Simulation summary

- full-Heusler Sr2AuBi: r²SCAN+rVV10 C11 85.9 GPa, C12 18.2 GPa, C44 18.4 GPa
- Sc6Ga2CN in Fm-3m: r²SCAN bare plasma frequency ω_pl 2.36 eV, rms Fermi velocity ⟨v_F²⟩^(1/2) 3.20 ×10⁵ m/s, product of resistivity and mean free path 29.1 ×10⁻¹⁶ Ω m²
- In5IBr4 in C2/m: r²SCAN+rVV10 bromine 4p band centre (filled states only, valence band top at zero) -3.32 eV
- Sc8GeAs3Te4 in R-3m: r²SCAN Fermi-level density of states 0.42 per eV per atom
- BaPdZrSe3 in P21/m: r²SCAN+rVV10 imaginary part of the interband dielectric function at 0.5 eV 0.43, imaginary part of the interband dielectric function at 0.75 eV 0.56, imaginary part of the interband dielectric function at 1 eV 1.5, imaginary part of the interband dielectric function at 1.25 eV 1.7, imaginary part of the interband dielectric function at 1.5 eV 3.3, imaginary part of the interband dielectric function at 2 eV 5.6
- Ba4CrSn3O12 in Im-3m: r²SCAN+U linear pressure coefficient of E_g 6.5 meV/GPa, theoretical volumetric deformation potential of the energy gap -1.05 eV, normalized volume derivative of the magnetic moment, (V/M)(dM/dV) 0.79, bulk modulus (K) 162 GPa
- RbBa2ReN4 in P21: r²SCAN electric field gradient V_zz at Rb -5.03 ×10²¹ V/m², asymmetry parameter of the electric field gradient at Rb 0.24, magnitude of the Rb quadrupole coupling constant 16.2 MHz, maximum rubidium nuclear quadrupole resonance (NQR) frequency 8.20 MHz, electric field gradient V_zz at Re 11.0 ×10²¹ V/m², asymmetry parameter of the electric field gradient at Re 0.31
- Fr2TeCl4 in I4/mmm: r²SCAN+rVV10 density-of-states mass of conduction electrons 4.4 mₑ, electron effective density of states (Nc) at room temperature 2.4e+20 cm^-3, energy separation to the next conduction band 0.44 eV, effective mass of a hole (m*_h) 10 mₑ, hole DOS effective mass 10 mₑ, valence-band effective DOS at room temperature 8e+20 cm^-3
- SnGe2Si in I-42d: r²SCAN electric field gradient V_zz at Sn 1.35 ×10²¹ V/m², asymmetry parameter of the electric field gradient at Sn 0.00, electric field gradient V_zz at Ge -2.42 ×10²¹ V/m², asymmetry parameter of the electric field gradient at Ge 0.64, magnitude of the Ge quadrupole coupling constant 11.5 MHz, maximum germanium nuclear quadrupole resonance (NQR) frequency 1.85 MHz
- La3SbSe2 in Immm: r²SCAN+rVV10 Fermi-level density of states 0.49 per eV per atom
- Sc2CoRh in Fm-3m: r²SCAN net magnetization 0.00 Bohr magnetons per atom
- Ag4Au5Al in P4/mmm: r²SCAN orbital-resolved DOS at E_F for Ag 4d (eV⁻¹ per Ag atom) 0.040, orbital-resolved DOS at E_F for Au 5d (eV⁻¹ per Au atom) 0.073, orbital-resolved DOS at E_F for Al 3p (eV⁻¹ per Al atom) 0.24